DFT results

CsNaPo [P4/nmm, No. 129] | LDA | elastic constant C13: 14.08 GPa | elastic constant C33: 25.22 GPa | elastic constant C44: 5.28 GPa | ν_VRH: 0.315 | longitudinal acoustic velocity (polycrystalline average): 2.328 km/s | isotropic aggregate V_S: 1.211 km/s
lithium chromium chloride Li5CrCl8 [Cmmm, No. 65], neutral V_Li center (site 2 of 2), supercell of 28 atoms | LDA | total spin moment per cell: 5 μB | largest local spin magnetic moment μ_spin: 2.502 μB
Y-Co-Al compound YCoAl2, slab cut parallel to the (001) plane, around 14 Å in thickness | PBEsol | WF: 4.02 eV
mercury sulfide HgS [Pmmn, No. 59], (100) face, 8.4 Å thin film | HSE06 | theoretical direct band gap: 1.719 eV; vs observed: bulk HgS (α, P3121): band gap = 2.03 eV (direct)
Ti-Au-Ga compound Ti4AuGa3 [P4/mmm, No. 123], In_Ga center (site 2 of 2), substitution level 1/12 | r2SCAN | a: 2.830 Å | cell length c: 15.92 Å | mean distance between the dopant and its 12 nearest neighbours: 2.856 Å | change in average atomic volume: 1.464 %
strontium rhodium tin antimonide Sr2Rh4Sn3Sb [C222, No. 21] | LDA | electronic density of states near the Fermi level (within about 0.4 eV): 0.584 states/eV per atom
Hf2Si [I4/mcm], Ta substituting for Hf, 1 in 16 | HSE06 | substitution energy: 0.20 eV
rhodium aluminum germanide RhAl4Ge [I41/amd, No. 141] | MACE-MPA-0 (machine-learned potential) (remark: without LO-TO splitting) | ω_max(Γ): 329 cm-1
CrB-type TaB, Nb_Ta center, dopant: Nb, 12.5% | OFR2 | electronic density of states near the Fermi level (within about 0.4 eV): 0.212 states/eV per atom
titanium sulfide TiS2 [I41/amd, No. 141], P_S center, substitution level 1/32 | AM05 | theoretical gap between the highest occupied and lowest unoccupied levels: 0.000 eV
Ba-Sr-Mg-In compound BaSrMg2In6 [C222, No. 21] | PET-OMat-S (machine-learned potential) | enthalpy of formation: -0.35 eV per atom
Mg-In-Ga compound Mg4In3Ga [P4/mmm, No. 123], (110) face, 4.5 Å thin film | r2SCAN (remark: doubtful) | electronic density of states near the Fermi level (within about 0.2 eV): 0.361 states/eV per atom
Ti-Au compound Ti2Au3 [P4/nmm, No. 129] | r2SCAN (remark: doubtful: it includes the strain energy of another functional's geometry) | enthalpy of formation: -0.48 eV per atom
calcium tin oxide Ca6Sn2O [Fm-3m, No. 225], (111) face, 22.5 Å thin film | revTPSS | theoretical band gap E_g: 0.00 eV
Sc4IrBi2 [C2/c] | BEEF-vdW | electronic density of states near the Fermi level (within about 0.4 eV): 0.716 states/eV per atom
TaW4 [I4/m], (100) surface, 10.7 Å film | PBEsol | E_surf: 3.92 J/m2